PBEsol (partly with r²SCAN force constants) + T-matrix gives interstitial Ti in C (space group Fd-3m) (neutral) (remark: not checked against measurements; from a small supercell, whose images affect the defect strongly) a resonant phonon-scattering frequency of 9.6 THz.

r²SCAN + T-matrix predicts that hydrogen in an interstitial position in ZnO (charge +1) (remark: not checked against measurements; the defect's scattering is probably a little low; a weak resonance can come from the cell's size; rough, as an atom is too loosely held to be harmonic) has a resonant phonon-scattering frequency of 1.5 THz.